{"formula": "GeSi2", "sg": "C2/m", "case": "+1.5% uniaxial strain along [100]", "xc": "LDA", "V/N [A^3/atom]": 20.4}